Calculated properties

- gas-phase reaction Mo(C6H6)2 → Mo(C6H6) + C6H6: optB88-vdW//PBE0-D3(BJ) (remark: not checked against measurements) enthalpy of reaction at 298 K 336.2 kJ mol⁻¹
- gas-phase reaction Ir(iPr-amd)(chd) + NH3 → Ir(NH2)(chd) + HiPr-amd, chd: 1,3-cyclohexadiene, iPr-amd: N,N'-diisopropylacetamidinato: ωB97M(2)//PBE0-D3(BJ) (remark: not checked against measurements) enthalpy of reaction at 298 K 113.0 kJ mol⁻¹